hexagonal carborundum (SiC) (space group P6_3mc), Cl_C at the Si-core 90° Shockley partial in the basal plane, 4H polytype, Burgers vector 1/3⟨1-100⟩, line along ⟨11-20⟩, glide plane (0001), core structure: glide set, with the double-period reconstruction, one defect per 12.3 Å of line by DFT-r2SCAN (remark: not checked against measurements) => ε(+3/+2) − E_VBM,bulk at the core 1.34 eV, ε(+2/+1) − E_VBM,bulk at the core 1.74 eV, ε(+1/0) − E_VBM,bulk at the core 1.96 eV, ε(0/-1) − E_VBM,bulk at the core 2.30 eV, Fermi level above the bulk VBM at which the defect in the bulk changes between charge states +3 and +2 1.36 eV, Fermi level above the bulk VBM at which the defect in the bulk changes between charge states +2 and +1 1.81 eV